Compound & Symmetry & System & Theory & Calculated largest eigenvalue gap in the neighborhood of the Fermi level [eV] & Calculated highest occupied to lowest unoccupied eigenvalue gap [eV] & Total magnetic moment per cell [μB] & Maximum site-projected spin moment [μB] \\
\hline
Cd3MgS2Se2 & Fmm2, No. 42 & As substituting for S (As_S), 1 in 8 & HSE & 0.881 & 0.678 & 1 & 0.414 \\